Calculated properties

crystal	space group	method	result
NbOCl₃	P4̄2₁m, #113	r2SCAN+rVV10	Nb 4d orbital occupancy per atom 2.8; band center ε_4d − E_VBM of occupied Nb states -2.80 eV; O 2p orbital occupancy per atom 4.7; band center ε_2p − E_VBM of occupied O states -2.38 eV; Cl 3p orbital occupancy per atom 5.3; band center ε_3p − E_VBM of occupied Cl states -1.32 eV
KNaMoS4	P21/m	r2SCAN+rVV10	K 3p orbital occupancy per atom 6.0; band center ε_3p − E_VBM of occupied K states -12.78 eV; Mo 4d orbital occupancy per atom 4.9; S 3p orbital occupancy per atom 4.6; band center ε_3p − E_VBM of occupied S states -1.79 eV
EuNiGe	P2₁/c, #14	r2SCAN meta-GGA	Eu 5d orbital occupancy per atom 1.7; occupied Eu 5d band center relative to the Fermi level -2.98 eV; Eu 4f orbital occupancy per atom 6.8; occupied Eu 4f band center relative to the Fermi level -0.33 eV; Ni 3d orbital occupancy per atom 8.9; occupied Ni 3d band center relative to the Fermi level -2.04 eV
La₂Ni₃AgSn₄	P4̄m2, #115	r2SCAN meta-GGA	La 5d orbital occupancy per atom 2.2; occupied La 5d band center relative to the Fermi level -2.28 eV; La 4f orbital occupancy per atom 0.2; occupied La 4f band center relative to the Fermi level -1.54 eV; Ni 3d orbital occupancy per atom 8.9; occupied Ni 3d band center relative to the Fermi level -1.68 eV
Hf₄Ni₂Al₅	P2/m, #10	r2SCAN meta-GGA	Hf 5d orbital occupancy per atom 3.2; occupied Hf 5d band center relative to the Fermi level -2.47 eV; Ni 3d orbital occupancy per atom 8.8; occupied Ni 3d band center relative to the Fermi level -2.69 eV; Al 3p orbital occupancy per atom 2.3; occupied Al 3p band center relative to the Fermi level -3.03 eV
Ru₃P₂	P3̄m1, #164	r2SCAN meta-GGA	Ru 4d orbital occupancy per atom 7.4; occupied Ru 4d band center relative to the Fermi level -2.71 eV; P 3p orbital occupancy per atom 3.2; occupied P 3p band center relative to the Fermi level -5.34 eV
BaSrAm2O6	P21/m	r2SCAN meta-GGA	Ba 5p orbital occupancy per atom 5.9; band center ε_5p − E_VBM of occupied Ba states -11.95 eV; Am 6d orbital occupancy per atom 1.4; band center ε_6d − E_VBM of occupied Am states -3.78 eV; Am 5f orbital occupancy per atom 5.9; band center ε_5f − E_VBM of occupied Am states -1.32 eV
RaUO₄	Pbcm, #57	r2SCAN meta-GGA	U 6d orbital occupancy per atom 1.7; band center ε_6d − E_VBM of occupied U states -2.93 eV; U 5f orbital occupancy per atom 2.5; band center ε_5f − E_VBM of occupied U states -1.63 eV; O 2p orbital occupancy per atom 4.7; band center ε_2p − E_VBM of occupied O states -1.89 eV
Hf₂ZrNi₂Rh₂As₄	Pm, #6	r2SCAN meta-GGA	Hf 5d orbital occupancy per atom 3.1; occupied Hf 5d band center relative to the Fermi level -2.97 eV; Zr 4d orbital occupancy per atom 3.1; occupied Zr 4d band center relative to the Fermi level -2.83 eV; Ni 3d orbital occupancy per atom 8.9; occupied Ni 3d band center relative to the Fermi level -2.15 eV
Ni₅Ga₃Ge₂	Cmcm, #63	r2SCAN meta-GGA	Ge 4s orbital occupancy per atom 1.4; occupied Ge 4s band center relative to the Fermi level -9.45 eV; Ge 4p orbital occupancy per atom 2.9; occupied Ge 4p band center relative to the Fermi level -4.36 eV
Fr₄Rb₃F₈	C2/m, #12	r2SCAN meta-GGA	Rb 4p orbital occupancy per atom 6.0; occupied Rb 4p band center relative to the Fermi level -8.16 eV; F 2p orbital occupancy per atom 5.8; occupied F 2p band center relative to the Fermi level -0.90 eV
RbKGeS₃	C2/m, #12	r2SCAN+rVV10	Rb 4p orbital occupancy per atom 6.0; band center ε_4p − E_VBM of occupied Rb states -9.82 eV; K 3p orbital occupancy per atom 6.0; band center ε_3p − E_VBM of occupied K states -12.64 eV; Ge 4s orbital occupancy per atom 1.2; band center ε_4s − E_VBM of occupied Ge states -9.53 eV
TaO2	P21/c	r2SCAN meta-GGA	Ta 5d orbital occupancy per atom 2.7; band center ε_5d − E_VBM of occupied Ta states -5.01 eV; O 2p orbital occupancy per atom 4.9; band center ε_2p − E_VBM of occupied O states -5.84 eV
Li₂C₂O₄	P2₁/c, #14	r2SCAN meta-GGA	C 2p orbital occupancy per atom 1.9; band center ε_2p − E_VBM of occupied C states -6.06 eV; O 2p orbital occupancy per atom 4.8; band center ε_2p − E_VBM of occupied O states -2.96 eV
Ra₂InO₃F	P4/nmm, #129	r2SCAN meta-GGA	F 2p orbital occupancy per atom 5.8; band center ε_2p − E_VBM of occupied F states -3.88 eV
CaPbHgO₄	P2/m, #10	r2SCAN meta-GGA	Pb 6s orbital occupancy per atom 1.0; band center ε_6s − E_VBM of occupied Pb states -6.80 eV; Pb 6p orbital occupancy per atom 0.9; band center ε_6p − E_VBM of occupied Pb states -3.16 eV; Hg 5d orbital occupancy per atom 9.9; band center ε_5d − E_VBM of occupied Hg states -4.95 eV
Ba10LaBi9O30	P-1	r2SCAN meta-GGA	Ba 5p orbital occupancy per atom 5.9; band center ε_5p − E_VBM of occupied Ba states -11.93 eV; La 5d orbital occupancy per atom 1.3; band center ε_5d − E_VBM of occupied La states -3.37 eV; La 4f orbital occupancy per atom 0.3; band center ε_4f − E_VBM of occupied La states -2.41 eV
Cd₄MnS₅	R3m, #160	r2SCAN+rVV10	Cd 4d orbital occupancy per atom 10; band center ε_4d − E_VBM of occupied Cd states -7.78 eV; Mn 3d orbital occupancy per atom 5.3; band center ε_3d − E_VBM of occupied Mn states -2.27 eV; S 3p orbital occupancy per atom 5.2; band center ε_3p − E_VBM of occupied S states -2.35 eV
Ag₂NiCr₂S₆	C2/m, #12	r2SCAN meta-GGA	Ag 4d orbital occupancy per atom 9.8; band center ε_4d − E_VBM of occupied Ag states -3.74 eV; Ni 3d orbital occupancy per atom 8.4; band center ε_3d − E_VBM of occupied Ni states -3.03 eV; Cr 3d orbital occupancy per atom 4.7; band center ε_3d − E_VBM of occupied Cr states -2.24 eV
Pd₅AuGa₆	Cmmm, #65	r2SCAN meta-GGA	Pd 4d orbital occupancy per atom 9.3; occupied Pd 4d band center relative to the Fermi level -3.64 eV; Au 5d orbital occupancy per atom 9.5; occupied Au 5d band center relative to the Fermi level -5.57 eV; Ga 4s orbital occupancy per atom 1.1; occupied Ga 4s band center relative to the Fermi level -7.27 eV
Mn5Ir	C2/m	r2SCAN meta-GGA	Mn 3d orbital occupancy per atom 5.6; occupied Mn 3d band center relative to the Fermi level -3.39 eV; Ir 5d orbital occupancy per atom 8.2; occupied Ir 5d band center relative to the Fermi level -3.25 eV
TiTaFeRu	P4mm, #99	r2SCAN meta-GGA	Ti 3d orbital occupancy per atom 2.8; occupied Ti 3d band center relative to the Fermi level -2.39 eV; Ta 5d orbital occupancy per atom 3.9; occupied Ta 5d band center relative to the Fermi level -3.18 eV; Fe 3d orbital occupancy per atom 6.9; occupied Fe 3d band center relative to the Fermi level -2.17 eV
KCu₃S₂	C2/m, #12	r2SCAN meta-GGA	K 3p orbital occupancy per atom 6.0; band center ε_3p − E_VBM of occupied K states -14.81 eV; Cu 3d orbital occupancy per atom 9.8; band center ε_3d − E_VBM of occupied Cu states -2.64 eV; S 3p orbital occupancy per atom 5.1; band center ε_3p − E_VBM of occupied S states -4.23 eV
VNi₆Zn₅	Cmmm, #65	r2SCAN meta-GGA	V 3d orbital occupancy per atom 4.0; occupied V 3d band center relative to the Fermi level -2.47 eV; Ni 3d orbital occupancy per atom 9.0; occupied Ni 3d band center relative to the Fermi level -2.05 eV; Zn 3d orbital occupancy per atom 10; occupied Zn 3d band center relative to the Fermi level -7.45 eV
Sr₃PtZn₂	Pnma, #62	r2SCAN meta-GGA	Pt 5d orbital occupancy per atom 9.5; occupied Pt 5d band center relative to the Fermi level -3.16 eV; Zn 3d orbital occupancy per atom 10; occupied Zn 3d band center relative to the Fermi level -7.41 eV
CsPbNpCl₆	Imma, #74	r2SCAN+U	Cs 5p orbital occupancy per atom 6.0; band center ε_5p − E_VBM of occupied Cs states -8.86 eV; Pb 6s orbital occupancy per atom 2.0; band center ε_6s − E_VBM of occupied Pb states -7.04 eV; Pb 6p orbital occupancy per atom 1.2; Np 6d orbital occupancy per atom 1.6
La₃FeAl₃Ge₂	P6̄2m, #189	r2SCAN meta-GGA	Al 3p orbital occupancy per atom 2.1; occupied Al 3p band center relative to the Fermi level -2.80 eV; Ge 4s orbital occupancy per atom 1.3; occupied Ge 4s band center relative to the Fermi level -8.33 eV; Ge 4p orbital occupancy per atom 2.9; occupied Ge 4p band center relative to the Fermi level -2.17 eV
Y₂NbRh₅Zn₂	P4/mbm, #127	r2SCAN meta-GGA	Y 4d orbital occupancy per atom 2.1; occupied Y 4d band center relative to the Fermi level -2.65 eV; Nb 4d orbital occupancy per atom 4.0; occupied Nb 4d band center relative to the Fermi level -2.91 eV; Rh 4d orbital occupancy per atom 8.5; occupied Rh 4d band center relative to the Fermi level -2.51 eV
Rh₃Tl₂S₂	R3̄m, #166	r2SCAN meta-GGA	Rh 4d orbital occupancy per atom 8.2; occupied Rh 4d band center relative to the Fermi level -2.32 eV; Tl 6s orbital occupancy per atom 1.4; occupied Tl 6s band center relative to the Fermi level -6.44 eV; Tl 6p orbital occupancy per atom 1.6; occupied Tl 6p band center relative to the Fermi level -3.28 eV
LiAgBr₃	Cc, #9	r2SCAN+rVV10	Ag 4d orbital occupancy per atom 9.6; occupied Ag 4d band center relative to the Fermi level -3.62 eV; Br 4p orbital occupancy per atom 5.5; occupied Br 4p band center relative to the Fermi level -2.20 eV
C₇H₁₂N₁₂O₄S	P1̄, #2	r2SCAN+rVV10	N 2p orbital occupancy per atom 3.1; band center ε_2p − E_VBM of occupied N states -5.09 eV; S 3p orbital occupancy per atom 2.7; band center ε_3p − E_VBM of occupied S states -4.17 eV
Ca₂IrPd₃Sb₄	P4̄m2, #115	r2SCAN meta-GGA	Sb 5p orbital occupancy per atom 3.6; occupied Sb 5p band center relative to the Fermi level -3.77 eV